r2SCAN+rVV10 gives parallel bilayer InSe with AbbA BccB stacking (under 4 GPa of vertical compressive stress, atomic planes lettered upward, capitals mark anions) (remark: not checked against measurements) an E_VBM relative to the top-surface vacuum level, at k = Γ + 0.19(K − Γ) of -5.711 eV, a share of the VBM partial charge density in layer 1 from the bottom of 51 %, a share of the VBM partial charge density in layer 2 from the bottom of 49 %, an E_CBM(Γ) − E_vac (top side) of -4.393 eV, a proportion of the conduction-band-edge state localised in layer 1 from the bottom of 46 % and a proportion of the conduction-band-edge state localised in layer 2 from the bottom of 54 %.